DFT results

GGA-PBE run on HfTi₃C₃N (space group No. 160), Nb substituting for Ti (site 2 of 3), 1-in-12 replacement (remark: doubtful: it includes the strain energy of another functional's geometry) finished: substitution energy E_sub = 0.48 eV
PBE+D3(BJ) run on tungsten vanadium sulfide (WVS₄) (space group No. 187), Sb substituting for W, 1-in-4 replacement finished: substitution energy E_sub = 5.43 eV
GGA-PBEsol run on SnGeTe2 (space group Cm), In substituting for Sn, 1 in 9 (remark: doubtful: the cells may differ in a second way, such as a distortion that only some of them made, so their differences needn't come from the stated change) finished: substitution energy E_sub = 0.04 eV
PET-OMat-S (machine-learned potential) run on lithium iron arsenide (LiFeAs) (space group No. 129), Ge substituting for As, 1-in-8 replacement finished: substitution energy E_sub = 0.66 eV
GGA-PBEsol run on calcium niobium oxide (Ca₃NbO₄) (space group No. 221), Mg substituting for Ca, 1-in-12 replacement finished: substitution energy E_sub = 0.91 eV
GGA-PBE run on Nb₂CSn MAX phase (space group No. 194), Pb substituting for Sn, 1-in-8 replacement (remark: doubtful: it includes the strain energy of another functional's geometry) finished: substitution energy E_sub = 0.53 eV
SevenNet-l3i5 (machine-learned potential) run on NaCl-type AlAs, Se substituting for As, 1-in-27 replacement finished: substitution energy E_sub = -0.86 eV
MACE-MPA-0 (machine-learned potential) run on niobium tungsten molybdenum sulfide (NbW₂MoS₈) (space group No. 187), P substituting for S (site 1 of 4), 1-in-24 replacement (remark: doubtful: it includes the strain energy of another functional's geometry) finished: substitution energy E_sub = 1.32 eV